Simulation summary

Compound & Functional & Shortest bond from adsorbate C to surface Cu [Å] & Longest C-H bond length within the adsorbate [Å] & Longest C-C bond length within the adsorbate [Å] \\
\hline
CH$_3$CCH$_2$ on the (111) surface of copper & rev-vdW-DF2 & 1.99 & 1.11 & 1.52 \\